Calculated properties

According to DFT-r2SCAN, Fe5Si2B (space group I4/mcm) has a lowest E_f (antisite pair) of 0.61 eV.
At the DFT-r2SCAN level, Y5S6 (space group C2/m) shows a modulus of elasticity in shear of 50 GPa and a Young's modulus (Y) of 123 GPa.
At the DFT-HSE06 level, C6H4O4N2 (space group P2_1/c) shows a calculated band gap E_g of 3.49 eV.
At the DFT-r2SCAN level, a (011)-oriented surface of yttrium aluminium monoclinic (Y4Al2O9) shows a surface formation energy of 1.42 J/m^2.